Computed values

In experiments on Co21Sn2B6 (Fm-3m), the saturation moment per atom is 0.514 μB (tau (Cr23C6 type), per Co atom, extrapolated to 0 K and infinite field). When Co$_{21}$Sn$_{2}$B$_{6}$ (Fm-3m) is calculated with r²SCAN (remark: the magnetic order is undecided), the maximum local magnetic moment is 2.13 Bohr magnetons, the magnetization is 1.08 T and the spin polarization ratio at the Fermi energy (absolute value) is 51 %.
We ran r²SCAN on K$_{4}$P$_{2}$O$_{7}$ (P-31m) and found that its total magnetic moment per atom is 0.00 μB per atom.
When Co$_{2}$F$_{7}$ (P-1) is calculated with r²SCAN, the calculated bandgap energy is 0.69 eV.
Experimentally, HfS2 (P-3m1) has a band gap of 2.0 eV (indirect). We ran DD-r2SCANH with spin-orbit coupling on HfS$_{2}$ (P6$_{3}$mc) and found that its calculated bandgap energy is 2.19 eV.
As measured, Mo (Im-3m) has a shear modulus of 117 GPa (297 K) and a Young's modulus of 343 GPa (bcc). When Mo is calculated with PBE, the shear modulus is 119 GPa and the Young's modulus is 310 GPa.
When Zr$_{2}$TcH$_{6}$ (I4/mmm) is calculated with r²SCAN, the average volume per atom is 8.2 Å³/atom.
We ran r2SCAN+rVV10 on BaPtTe (P2$_{1}$3) and found that its total magnetic moment per atom is 0.00 μB per atom.
We ran r2SCAN+rVV10 on beta-SeO$_{2}$ (Pmc2$_{1}$) and found that its calculated E$_{g}$ (direct) is 4.39 eV.